Computed values

Mg1 O6 Ta1 V1 (Cm)
functional: DFT (r2SCAN)
enthalpy of formation: -2.87 eV/atom

CsCl-type RuSi (Pm-3m), substitutional Pb on the Ru site, 25% Pb
functional: r2SCAN+SOC
electronic density of states near the Fermi level (within about 0.4 eV): 0.385 states/eV per atom

cubic SrTiO3 (Pm-3m), Ca substituting for Ti, 1 in 8
functional: DFT-PBEsol
remark: doubtful: the moment doesn't fit the electron count, so bands are partly filled on this k-mesh
net μ_spin per cell: 1.259 Bohr magnetons
highest spin magnetic moment among all atomic sites: 0.091 Bohr magnetons

cubic K2IrBr6(111) surface, 11.7 Å film
functional: HISS+SOC
work function: 6.42 eV

Ta2W2VC5 (I4/mmm)
functional: PET-OMAD-S (machine-learned potential)
V/N: 10.3 Å³ per atom

Ta5GaSi2 (Fmmm), Sn substituting for Ga, 1 in 4
functional: DFT (r2SCAN)
unit cell dimension a: 9.341 Å
b: 9.342 Å
lattice parameter c: 11.93 Å
mean distance between the dopant and its 10 nearest neighbours: 2.851 Å
relative change in mean atomic volume: 1.182 %

Co3 Cu2 (R-3m)
functional: PBEsol+DMFT
calculated electronic band gap: 0.00 eV

Fe6 Si1 (R-3m), substitutional Ru on the Fe site (next to 8 Fe), 1 in 24
functional: DFT (r2SCAN)
unit cell dimension a: 4.038 Å
lattice parameter c: 17.25 Å
mean distance between the dopant and its 8 nearest neighbours: 2.516 Å
relative change in mean atomic volume: 1.170 %